Calculated properties

r2SCAN molecular dynamics run on magnesium oxide [Fm-3m, no. 225], knocked-on oxygen atom, 184-atom simulation box at 0 K, individual trajectory at recoil energy 27.1 eV, 6 bonded Mg neighbours, impulse along [-0.73 -0.14 -1] at 37° to the direction towards one of them, O atom 2.9 Å forward along the recoil axis and 0.6 Å off it finished: t(E_pot,max) = 50.6 fs, distance of the primary knock-on atom (PKA) from its initial position when the potential energy is highest = 3.41 Å, minimum Mg–Mg distance reached in the cell = 2.28 Å, shortest Mg-O interatomic distance in the supercell during the trajectory = 1.42 Å, minimum O–O distance reached in the cell = 1.25 Å
r2SCAN molecular dynamics run on Si3N4, recoiling N atom, β-Si3N4 structure, off the threefold axes, bonded to 3 Si, 182-atom cell at 0 K, kicked about 3° off the line of one of its bonds, towards that neighbour, 3° from pointing at a bonded neighbour, 90° from the c axis, on a line that passes 0.1 Å from the Si atom 1.7 Å ahead, one trajectory after a recoil of 46.9 eV finished: t(E_pot,max) = 57.2 fs, distance of the primary knock-on atom (PKA) from its initial position when the potential energy is highest = 0.91 Å, minimum N–N distance reached in the cell = 1.35 Å, shortest N-Si interatomic distance in the supercell during the trajectory = 1.00 Å, minimum Si–Si distance reached in the cell = 2.10 Å
r2SCAN molecular dynamics run on silicon [Fd-3m, no. 227], knocked-on silicon atom, primary knock-on atom with 4 bonds to Si, given 13.1 eV of kinetic energy along [-0.46 -1 -0.53], 60° from head-on with a bonded neighbor, aimed 0.8 Å wide of the Si atom 4.4 Å ahead, one 144-atom simulation at 0 K finished: t(E_pot,max) = 80.9 fs, distance of the primary knock-on atom (PKA) from its initial position when the potential energy is highest = 3.83 Å, minimum Si–Si distance reached in the cell = 2.07 Å
r2SCAN molecular dynamics run on GeSi [F-43m, no. 216], knocked-on germanium atom, E_PKA = 11.9 eV, single run, coordination 4 Si, 144-atom box, 0 K, recoil angle ≈3° to [-1-1-1] and 3° to a PKA-to-neighbor bond vector, impact parameter b = 0.1 Å for Si 2.4 Å ahead finished: t(E_pot,max) = 119.3 fs, distance of the primary knock-on atom (PKA) from its initial position when the potential energy is highest = 1.57 Å, minimum Ge–Ge distance reached in the cell = 2.39 Å, shortest Ge-Si interatomic distance in the supercell during the trajectory = 1.82 Å, minimum Si–Si distance reached in the cell = 2.41 Å